DFT results

Task: estimate the r2SCAN result for monoclinic Fe$_{5}$Co$_{4}$Ge (C2/m).
Answer: per-atom electron population of the occupied Ge(4p) states 3.4 and occupied Ge 4p band center relative to the Fermi level -4.78 eV

Task: estimate the r2SCAN result for tetragonal ordered BaMg$_{0.5}$Zn$_{1.5}$In$_{2}$ (P-4m2).
Answer: per-atom electron population of the occupied Ba(5p) states 6.0, occupied Ba 5p band center relative to the Fermi level -13.61 eV, per-atom electron population of the occupied Zn(3d) states 10, occupied Zn 3d band center relative to the Fermi level -7.26 eV, per-atom electron population of the occupied In(5s) states 1.5 and occupied In 5s band center relative to the Fermi level -5.30 eV

Q: What does r²SCAN+U give for triclinic Mn$_{3}$Cr$_{3}$Nb$_{2}$O$_{16}$ (P1)?
A: The per-atom electron population of the occupied O(2p) states is 4.9 and the occupied O 2p band center relative to the valence band maximum is -3.58 eV.

Task: estimate the r²SCAN+U result for cubic Ba$_{4}$MnTa$_{3}$O$_{12}$ (Im-3m).
Answer: per-atom electron population of the occupied O(2p) states 5.0 and occupied O 2p band center relative to the Fermi level -5.82 eV

Task: estimate the r²SCAN+rVV10 result for rhombohedral NaTlPb$_{2}$Cl$_{6}$ (R3).
Answer: per-atom electron population of the occupied Tl(6s) states 2.0, occupied Tl 6s band center relative to the valence band maximum -3.14 eV, per-atom electron population of the occupied Tl(6p) states 0.7, per-atom electron population of the occupied Pb(6s) states 2.0, occupied Pb 6s band center relative to the valence band maximum -6.16 eV and per-atom electron population of the occupied Pb(6p) states 1.2

Q: What does r2SCAN give for hexagonal InTa$_{7}$O$_{19}$ (P-6c2)?
A: The per-atom electron population of the occupied In(5s) states is 0.6, the occupied In 5s band center relative to the valence band maximum is -4.58 eV, the per-atom electron population of the occupied In(5p) states is 0.6, the occupied In 5p band center relative to the valence band maximum is -3.18 eV, the per-atom electron population of the occupied Ta(5d) states is 2.2 and the occupied Ta 5d band center relative to the valence band maximum is -3.84 eV.

Q: What does r²SCAN+rVV10 give for orthorhombic BaLaCuS$_{3}$ (Pnma)?
A: The per-atom electron population of the occupied Ba(5p) states is 6.0, the occupied Ba 5p band center relative to the valence band maximum is -12.56 eV, the per-atom electron population of the occupied La(5d) states is 1.9, the per-atom electron population of the occupied La(4f) states is 0.2, the occupied La 4f band center relative to the valence band maximum is -1.54 eV and the per-atom electron population of the occupied Cu(3d) states is 9.8.

Task: estimate the r2SCAN result for orthorhombic La$_{5}$In$_{2}$Ga (Pbam).
Answer: per-atom electron population of the occupied In(5p) states 2.1, occupied In 5p band center relative to the Fermi level -1.15 eV, per-atom electron population of the occupied Ga(4s) states 1.2, occupied Ga 4s band center relative to the Fermi level -5.89 eV, per-atom electron population of the occupied Ga(4p) states 2.0 and occupied Ga 4p band center relative to the Fermi level -1.39 eV

Task: estimate the r2SCAN result for monoclinic PrSc$_{3}$(BO$_{3}$)$_{4}$.
Answer: per-atom electron population of the occupied Pr(5d) states 1.1, occupied Pr 5d band center relative to the valence band maximum -2.93 eV, per-atom electron population of the occupied Sc(3d) states 1.1, occupied Sc 3d band center relative to the valence band maximum -3.16 eV, per-atom electron population of the occupied B(2p) states 1.0 and occupied B 2p band center relative to the valence band maximum -4.39 eV

Task: estimate the r2SCAN result for La3N2Cl (P63/mmc).
Answer: per-atom electron population of the occupied Cl(3p) states 5.4 and occupied Cl 3p band center relative to the Fermi level -6.99 eV

Task: estimate the r2SCAN result for orthorhombic V$_{12}$FeGa$_{3}$ (Pmmm).
Answer: per-atom electron population of the occupied V(3d) states 4.0, occupied V 3d band center relative to the Fermi level -1.58 eV, per-atom electron population of the occupied Fe(3d) states 6.8, occupied Fe 3d band center relative to the Fermi level -2.42 eV, per-atom electron population of the occupied Ga(4s) states 1.2 and occupied Ga 4s band center relative to the Fermi level -7.35 eV

Task: estimate the r²SCAN+U result for tetragonal NiPtTaO$_{6}$ (P4$_{2}$nm).
Answer: per-atom electron population of the occupied O(2p) states 4.9 and occupied O 2p band center relative to the Fermi level -3.48 eV

Task: estimate the r2SCAN result for tetragonal Y$_{2}$Ni$_{3}$Ga$_{4}$Al (P-4m2).
Answer: per-atom electron population of the occupied Y(4d) states 2.1, occupied Y 4d band center relative to the Fermi level -2.39 eV, per-atom electron population of the occupied Ni(3d) states 8.9, occupied Ni 3d band center relative to the Fermi level -1.81 eV, per-atom electron population of the occupied Ga(4s) states 1.1 and occupied Ga 4s band center relative to the Fermi level -6.84 eV

Q: What does r²SCAN+U give for monoclinic LaTi(PO$_{4}$)$_{2}$ (C2)?
A: The per-atom electron population of the occupied P(3p) states is 1.0, the occupied P 3p band center relative to the valence band maximum is -7.25 eV, the per-atom electron population of the occupied O(2p) states is 5.0 and the occupied O 2p band center relative to the valence band maximum is -4.93 eV.

Task: estimate the r²SCAN+rVV10 result for monoclinic C$_{3}$H$_{10}$N$_{2}$O$_{3}$ (P2$_{1}$/c).
Answer: per-atom electron population of the occupied N(2p) states 3.9 and occupied N 2p band center relative to the valence band maximum -5.83 eV

Task: estimate the r2SCAN result for trigonal CsTlSiF$_{6}$ (P312).
Answer: per-atom electron population of the occupied Si(3p) states 0.6, occupied Si 3p band center relative to the valence band maximum -4.74 eV, per-atom electron population of the occupied F(2p) states 5.7 and occupied F 2p band center relative to the valence band maximum -2.77 eV

Task: estimate the r²SCAN+rVV10 result for Ba2GaN (Pnma).
Answer: per-atom electron population of the occupied N(2p) states 4.5 and occupied N 2p band center relative to the Fermi level -2.34 eV

Task: estimate the r²SCAN+rVV10 result for monoclinic C$_{12}$H$_{12}$Br$_{2}$CdN$_{2}$ (C2/c).
Answer: per-atom electron population of the occupied N(2p) states 3.5, occupied N 2p band center relative to the valence band maximum -4.01 eV, per-atom electron population of the occupied H(1s) states 0.7, occupied H 1s band center relative to the valence band maximum -5.22 eV, per-atom electron population of the occupied Cd(4d) states 10 and occupied Cd 4d band center relative to the valence band maximum -6.52 eV

Task: estimate the r2SCAN result for monoclinic Ra$_{2}$TcF$_{8}$ (C2/m).
Answer: per-atom electron population of the occupied Tc(4d) states 4.5, occupied Tc 4d band center relative to the valence band maximum -3.25 eV, per-atom electron population of the occupied F(2p) states 5.7 and occupied F 2p band center relative to the valence band maximum -3.54 eV

Task: estimate the r²SCAN+rVV10 result for monoclinic Ca$_{2}$SbBr (C2/c).
Answer: per-atom electron population of the occupied Sb(5s) states 1.8, occupied Sb 5s band center relative to the valence band maximum -8.16 eV, per-atom electron population of the occupied Sb(5p) states 5.0, occupied Sb 5p band center relative to the valence band maximum -1.17 eV, per-atom electron population of the occupied Br(4p) states 5.7 and occupied Br 4p band center relative to the valence band maximum -4.88 eV

Q: What does r2SCAN give for tetragonal MgTi$_{4}$Ru$_{5}$ (P4/mmm)?
A: The per-atom electron population of the occupied Ti(3d) states is 2.8, the occupied Ti 3d band center relative to the Fermi level is -2.34 eV, the per-atom electron population of the occupied Ru(4d) states is 7.5 and the occupied Ru 4d band center relative to the Fermi level is -2.38 eV.

Q: What does r2SCAN give for SmNi2Sb2 (No. 129)?
A: The per-atom electron population of the occupied Sb(5p) states is 3.6 and the occupied Sb 5p band center relative to the Fermi level is -4.06 eV.

Q: What does r2SCAN give for monoclinic Ce$_{4}$Pd$_{10}$In$_{21}$ (C2/m)?
A: The per-atom electron population of the occupied Ce(5d) states is 2.3, the occupied Ce 5d band center relative to the Fermi level is -2.39 eV, the per-atom electron population of the occupied Ce(4f) states is 1.2, the occupied Ce 4f band center relative to the Fermi level is -0.44 eV, the per-atom electron population of the occupied Pd(4d) states is 9.3 and the occupied Pd 4d band center relative to the Fermi level is -3.34 eV.

Task: estimate the r2SCAN result for monoclinic Co$_{4}$GeAs$_{3}$ (Pm).
Answer: per-atom electron population of the occupied Co(3d) states 8.0, occupied Co 3d band center relative to the Fermi level -2.10 eV, per-atom electron population of the occupied Ge(4s) states 1.5, occupied Ge 4s band center relative to the Fermi level -9.23 eV, per-atom electron population of the occupied Ge(4p) states 2.8 and occupied Ge 4p band center relative to the Fermi level -4.12 eV